First-principles data

Crystal & Space group & Method & Plasma frequency [eV] & Rms Fermi velocity [×10⁵ m/s] & Resistivity times mean free path [×10⁻¹⁶ Ω m²] & Lowest plasma frequency [eV] & Highest plasma frequency [eV] & Resistivity times mean free path along best axis [×10⁻¹⁶ Ω m²] \\
\hline
tetragonal Cu$_2$Zr$_2$GeSiP$_2$ & P$\bar{4}$m2, tetragonal & DFT-r2SCAN & 3.14 & 6.87 & 35.6 & 2.05 & 3.56 & 29.0 \\
tetragonal Sn$_5$La$_8$S & I$\bar{4}$, tetragonal & DFT-r2SCAN & 1.41 & 2.03 & 53.5 & 1.19 & 1.51 & 47.7 \\
V2Ru5Ir & Amm2 & DFT-r2SCAN & 4.88 & 3.48 & 7.86 & 4.28 & 5.80 & 5.46 \\
hexagonal Sn$_3$Mg & P6$_3$/mmc, hexagonal & DFT-r2SCAN & 7.57 & 11.2 & 10.1 & 7.26 & 8.16 & 8.70 \\